Sc3InGa4N8 in P1 | PET-MAD-S 1.6 (machine-learned potential) | bulk modulus 156 GPa
Fe2CoCu in Pmmm | PBE | bulk modulus 161 GPa
Al2NP in P3m1 | PET-OMAD-S (machine-learned potential) | bulk modulus 110 GPa
face-centered cubic platinum | PET-OMat-S (machine-learned potential) | bulk modulus 250 GPa [expt.: bulk modulus 278.3 GPa (298 K, isothermal)]
ordered Hf0.25Zr0.75C in Pm-3m | r2SCAN | bulk modulus 235 GPa
Co6Pd in C2/m | PET-OMat-S (machine-learned potential) | bulk modulus 171 GPa
MoRu2Al in Fm-3m | PET-OMat-S (machine-learned potential) | bulk modulus 237 GPa
RuPdSi4 in R-3m | PET-OMat-S (machine-learned potential) | bulk modulus 146 GPa
Sn2SiGeS4Se4 in C2 | MACE-MPA-0 (machine-learned potential) | bulk modulus 16 GPa
Zn2SnSiN4 in Pc | PBEsol | bulk modulus 174 GPa
Te5Se3 in I4/mmm | PET-OMat-S (machine-learned potential) | bulk modulus 58 GPa
ordered MgSe0.75Te0.25 in Cm | SevenNet-l3i5+D3(BJ) (machine-learned potential) | bulk modulus 44 GPa